## adsorbate-free W(110), Si atom (in ClSi; bonded to Cl, and to 4 W of the surface) of reacted Si2Cl6 (split into ClSi (on W), Cl2Si (on W) and 3 × Cl (on W)), adsorbate coverage of 0.88 per nm²
r2SCAN ΔSCF on r2SCAN+rVV10 geometries results
remark: its lab check passed, but had no case like this; other products may be lower
silicon 2p3/2 electron binding energy below the Fermi level after calibration against a single experimental peak: 99.51 eV

## bare (0001)-oriented β-Si3N4 surface, surface Si atom (bonded to 3 N, and to C of the adsorbate; 0.3 Å below the adsorbate-free surface's top heavy atom; one of 2 alike) beside intact adsorbed AlMe3, adsorbate coverage of 0.67 per nm²
PBEsol ΔSCF on r2SCAN+rVV10 geometries results
remark: its lab check passed, but had no case like this; the surface is metastable, as it has a lower form; at best metastable, as a reacted form is lower
Si 2p3/2 core-electron binding energy (CEBE) from the adsorbate-free substrate's vacuum level on a scale anchored to one measured line: 106.65 eV
ΔEB(Si 2p3/2) relative to the substrate line: -0.08 eV